Computed values

r2SCAN gives Hf3O8Ti [R-3m] (pressure: 8 GPa) an electron effective mass of 2.59 electron masses.
TASK predicts that CdHgTe4Zn2 [Pm] has an electron effective mass of 0.11 electron masses.
HSE06 predicts that Rb2CaMgSb2 [P-4m2] has an electron effective mass of 0.17 electron masses.
r2SCAN predicts that CdZn4S2Se3 [R3m] has an electron effective mass of 0.14 electron masses.
PBEsol predicts that MgGaF5 [C2/c] has an electron effective mass of 0.55 electron masses.
PBEsol+D3(BJ) gives C10H6Cl2N2S2 [P-1] (pressure: 1 GPa) an electron effective mass of 0.74 electron masses.
optB88-vdW predicts that Ge2H4O2SSe [Pc] (pressure: 1 GPa) has an electron effective mass of 0.67 electron masses.
HSE06+D3 gives CH6BF4N3 [R3m] an electron effective mass of 2.08 electron masses.